Simulation summary

According to transition-state theory on optB88-vdW//r2SCAN+rVV10, the reaction RuCpEt(CO)2 → Ru(C5H5)(CO)2* + Et* (RuCpEt(CO)2 = dicarbonyl(cyclopentadienyl)(ethyl)ruthenium) at a full inhibitor layer of bis(dimethylamino)dimethylsilane (bound by SiMe2(NMe2)2 → SiC4H12N* + C2H6N*; 1.1 per nm²), less one molecule per cell, on clean (100) surface of TiN (10 Pa gas pressure, 1.78 nm² cell) (remark: not checked against measurements; its electronic state is in doubt; the product can fall back, so it assumes a further step that takes 1 s; with estimated vibrations) has a log10 of the net rate per site in s⁻¹ at 150 °C, ignoring competing reactions of 3.7, a log10 of the net rate per site in s⁻¹ at 250 °C, ignoring competing reactions of 2.7 and a log10 of the net rate per site in s⁻¹ at 350 °C, ignoring competing reactions of 0.3.

At the transition-state theory on rev-vdW-DF2//r2SCAN+rVV10 level, the reaction OH* + BuSH → SBu* + H2O (BuSH = butanethiol) on amorphous HfO₂ with 6.7×10¹⁴ OH/cm² (10 Pa gas pressure, 1.19 nm² cell) (remark: this method missed its lab check on sticking probabilities; one patch of a glass that a learned potential made) shows a log10 of the net rate per site in s⁻¹ at 150 °C, ignoring competing reactions of 2.1, a log10 of the net rate per site in s⁻¹ at 250 °C, ignoring competing reactions of 1.9, a log10 of the net rate per site in s⁻¹ at 350 °C, ignoring competing reactions of 1.6 and a log10 of the net rate per site in s⁻¹ at 450 °C, ignoring competing reactions of 1.3.

At the transition-state theory on r2SCAN+rVV10 level, the reaction F* + MoCl5 → Cl* + MoFCl4 at a full inhibitor layer of aniline (bound by aniline → aniline*; 0.9 per nm²) on amorphous Al2O3 with 7.2 F per nm² (1.11 nm² cell, gas at 10 Pa) (remark: not checked against measurements; from a constrained structure, not a true saddle; one patch of a glass that a learned potential made; the products lie above the transition state; the slab has a lower form; with estimated vibrations) shows a log10 of the net rate per site in s⁻¹ at 250 °C, ignoring competing reactions of 1.6, a log10 of the net rate per site in s⁻¹ at 400 °C, ignoring competing reactions of 0.9 and a log10 of the net rate per site in s⁻¹ at 550 °C, ignoring competing reactions of 0.5.

At the transition-state theory on rev-vdW-DF2//r2SCAN+rVV10 level, the reaction O-H* + MoCl5 → O-MoCl4* + HCl at a full inhibitor layer of (dimethylamino)trimethylsilane (bound by SiMe3(NMe2) + H* → SiC3H9* + C2H7N; 2.7 per nm²), less one molecule per cell, on Mo native oxide, modeled as a-MoO₃ with 4.1 OH/nm² (10 Pa gas pressure, 1.46 nm² cell) (remark: not checked against measurements; from a constrained structure, not a true saddle; one patch of a glass that a learned potential made; the products lie above the transition state; with estimated vibrations) shows a log10 of the net rate per site in s⁻¹ at 250 °C, ignoring competing reactions of 2.2, a log10 of the net rate per site in s⁻¹ at 400 °C, ignoring competing reactions of 1.7 and a log10 of the net rate per site in s⁻¹ at 550 °C, ignoring competing reactions of 1.4.

At the transition-state theory on rev-vdW-DF2//r2SCAN+rVV10 level, the reaction MoO2(acac)2 → MoO(acac)2* + O* (MoO2(acac)2 = bis(acetylacetonato)dioxomolybdenum) at a full inhibitor layer of acetic acid (bound by AcOH → C2H3O2* + ½ H2; 7.4 per nm²), less one molecule per cell, on W (110), bare (10 Pa gas pressure, 1.48 nm² cell) (remark: not checked against measurements; from a constrained structure, not a true saddle; its electronic state is in doubt; the inhibitors move aside, over an unknown barrier; the product can fall back, so it assumes a further step that takes 1 s; with estimated vibrations) shows a log10 of the net rate per site in s⁻¹ at 150 °C, ignoring competing reactions of -19.0, a log10 of the net rate per site in s⁻¹ at 250 °C, ignoring competing reactions of -16.5 and a log10 of the net rate per site in s⁻¹ at 350 °C, ignoring competing reactions of -14.7.

According to transition-state theory on HSE06-D3(BJ)//r2SCAN+rVV10, the reaction Si-H* + Hf(MeCp)2Me(OMe) → Si-OMe* + HfH(MeCp)2Me (Hf(MeCp)2Me(OMe) = methoxo(methyl)bis(methylcyclopentadienyl)hafnium) on (101) face of α-cristobalite (SiO₂) bearing 4.9 silicon–hydrogen bonds per square nanometer (10 Pa gas pressure, 1.63 nm² cell) (remark: r2SCAN+rVV10 missed its lab check on sticking probabilities; a lower path may exist) has a log10 of the net rate per site in s⁻¹ at 150 °C, ignoring competing reactions of -9.7, a log10 of the net rate per site in s⁻¹ at 250 °C, ignoring competing reactions of -8.7, a log10 of the net rate per site in s⁻¹ at 350 °C, ignoring competing reactions of -8.0 and a log10 of the net rate per site in s⁻¹ at 450 °C, ignoring competing reactions of -7.4.

According to transition-state theory on optB88-vdW//r2SCAN+rVV10, the reaction Ru(EtCp)2 → C14H17Ru* + H* (by C-H scission, and then H2O leaves to the gas; Ru(EtCp)2 = bis(ethylcyclopentadienyl)ruthenium) at a full inhibitor layer of 3-hexyne (bound by hexyne + H* → C6H11*; 2.8 per nm²) on (0001) surface of wurtzite CoO bearing 5.7 bridging OH groups per square nanometre, representing cobalt native oxide (10 Pa gas pressure, 1.40 nm² cell) (remark: not checked against measurements; from a constrained structure, not a true saddle; the highest top is that of the by-product's leaving; the true top may be higher; this method nearly closes the oxide's gap; with estimated vibrations) has a log10 of the net rate per site in s⁻¹ at 150 °C, ignoring competing reactions of -22.9, a log10 of the net rate per site in s⁻¹ at 250 °C, ignoring competing reactions of -18.8 and a log10 of the net rate per site in s⁻¹ at 350 °C, ignoring competing reactions of -15.9.

At the transition-state theory on rev-vdW-DF2//r2SCAN+rVV10 level, the reaction HfCp2Me2 → Hf(C5H5)2Me* + Me* (HfCp2Me2 = bis(cyclopentadienyl)dimethylhafnium) at a full inhibitor layer of pyridine (bound by pyridine → C5H4N* + ½ H2; 4.7 per nm²), less one molecule per cell, on Cu (111), bare (10 Pa gas pressure, 1.48 nm² cell) (remark: not checked against measurements; from a constrained structure, not a true saddle; its electronic state is in doubt; the product can fall back, so it assumes a further step that takes 1 s; with estimated vibrations) shows a log10 of the net rate per site in s⁻¹ at 150 °C, ignoring competing reactions of -19.6, a log10 of the net rate per site in s⁻¹ at 250 °C, ignoring competing reactions of -18.5 and a log10 of the net rate per site in s⁻¹ at 350 °C, ignoring competing reactions of -17.8.

According to transition-state theory on optB88-vdW//r2SCAN+rVV10, the reaction Mo(CO)6 → Mo(CO)6* (between the inhibitors) at a full inhibitor layer of 2,2,6,6-tetramethyl-3,5-heptanedione (enol) (bound by Hthd → C11H19O2* + ½ H2; 1.3 per nm²) on Mo (110), bare (10 Pa gas pressure, 1.54 nm² cell) (remark: not checked against measurements; from a constrained structure, not a true saddle; the top may be a constrained point on the way into the layer; with estimated vibrations) has a log10 of the net rate per site in s⁻¹ at 150 °C, ignoring competing reactions of 3.0, a log10 of the net rate per site in s⁻¹ at 250 °C, ignoring competing reactions of 1.8 and a log10 of the net rate per site in s⁻¹ at 350 °C, ignoring competing reactions of 1.0.

According to transition-state theory on rev-vdW-DF2//r2SCAN+rVV10, the reaction Ru(acac)2(CO)2 → Ru(acac)2(CO)* + CO (Ru(acac)2(CO)2 = bis(acetylacetonato)dicarbonylruthenium) on amorphous Si₃N₄ film surface with NH₂ and NH site densities of 4.3 and 4.3 nm⁻², respectively (10 Pa gas pressure, 2.33 nm² cell) (remark: this method missed its lab check on sticking probabilities; its edge-sharing tetrahedra may be unusually reactive; one patch of a glass that a learned potential made; the saddle may be that of another motion; the slab has a lower form; with estimated vibrations) has a log10 of the net rate per site in s⁻¹ at 150 °C, ignoring competing reactions of -19.2, a log10 of the net rate per site in s⁻¹ at 250 °C, ignoring competing reactions of -16.5, a log10 of the net rate per site in s⁻¹ at 350 °C, ignoring competing reactions of -14.6 and a log10 of the net rate per site in s⁻¹ at 450 °C, ignoring competing reactions of -13.2.

At the transition-state theory on r2SCAN+rVV10 level, the reaction Ru(EtCp)2 → C14H17Ru* + H* (by C-H scission; Ru(EtCp)2 = bis(ethylcyclopentadienyl)ruthenium) at a full inhibitor layer of (3-aminopropyl)triethoxysilane (bound by APTES → SiC9H22NO3* + ½ H2; 1.3 per nm²) on Ru (0001), bare (10 Pa gas pressure, 1.57 nm² cell) (remark: not checked against measurements; assumes that the H is carried off; the inhibitors move aside, over an unknown barrier; with estimated vibrations) shows a log10 of the net rate per site in s⁻¹ at 150 °C, ignoring competing reactions of 3.8, a log10 of the net rate per site in s⁻¹ at 250 °C, ignoring competing reactions of 2.9 and a log10 of the net rate per site in s⁻¹ at 350 °C, ignoring competing reactions of 2.2.

According to transition-state theory on rev-vdW-DF2//r2SCAN+rVV10, the reaction MoCl5 → MoCl5* (between the inhibitors) at a full inhibitor layer of butylphosphonic acid (bound by BuPO3H2 → PC4H10O3* + ½ H2; 5.4 per nm²), less one molecule per cell, on Co (0001), bare (10 Pa gas pressure, 1.47 nm² cell) (remark: not checked against measurements; each molecule is taken to wait as the bound ion; from a constrained structure, not a true saddle; the adsorbed precursor is ionized, so this holds only at about one per cell; the inhibitors move aside, over an unknown barrier; the product can fall back, so it assumes a further step that takes 1 s; the top may be a constrained point on the way into the layer; with estimated vibrations) has a log10 of the net rate per site in s⁻¹ at 250 °C, ignoring competing reactions of -6.4, a log10 of the net rate per site in s⁻¹ at 400 °C, ignoring competing reactions of -8.1 and a log10 of the net rate per site in s⁻¹ at 550 °C, ignoring competing reactions of -9.2.